| crystal | symmetry | system | functional | result |
|---|---|---|---|---|
| C10H14N2O4Se | P2_1 | - | r²SCAN+rVV10 | convex hull distance ΔE_hull 175 meV atom⁻¹; cohesive energy Ec 4.65 eV per atom; mass per unit volume 1.84 g cm⁻³ |
| YPd2ZnGa2 | P-3m1 | - | r2SCAN meta-GGA | optical dielectric constant (real part, 633 nm) -11; imaginary part of the dielectric function at 633 nm 15 |
| Hg2CdSe3 | Cc | - | r²SCAN+rVV10 | Pugh ratio (K/G) 4.08; longitudinal sound velocity 3.14 km s⁻¹; vt 1.35 km s⁻¹; average acoustic velocity 1.52 km s⁻¹; TD 148 K; minimum lattice thermal conductivity κ_min 0.35 W/m-K |
| GdFe2B2 | I4/mmm | Gd-155 Mossbauer data | r2SCAN meta-GGA | Gd Mössbauer isomer shift with respect to a source in SmPd3 0.40 mm/s; nuclear quadrupole coupling constant of gadolinium -7.49 mm/s; gadolinium electric field gradient (Vzz) -17.0 ×10²¹ V/m²; EFG asymmetry parameter η at the Gd site 0.00 |
| Ca3CuGe3 | C2/m | - | r2SCAN meta-GGA | Ca 3d partial density of states at the Fermi level per eV per Ca atom 0.18; Cu 3d partial density of states at the Fermi level per eV per Cu atom 0.12; Ge 4s partial density of states at the Fermi level per eV per Ge atom 0.011; Ge 4p partial density of states at the Fermi level per eV per Ge atom 0.29 |
| LiSr2TcH6 | P-3m1 | - | HSE06 hybrid DFT | calculated bandgap energy 2.78 eV |
| Sr3CaCu4O8 | Pmmm | - | r²SCAN shifted to the HSE06 gap | long-wavelength refractive index 2.50; optical permittivity ε_opt 6.24; RI at 589 nm 2.90; Δn (long-wavelength limit) 0.805; refractive-index anisotropy at 589 nm 1.280; optical absorption edge at 1 μm⁻¹ (direct transitions only) 2.74 eV |
| SrIn6Sn2 | P-3m1 | - | r2SCAN meta-GGA | N(EF) with SOC 0.36 per eV per atom |